tetragonal ZrMo (#129) was studied in r2SCAN meta-GGA, where its interband part of Im ε(ω) at a photon energy of 3 eV equals 20 and its interband part of Im ε(ω) at a photon energy of 5 eV equals 11.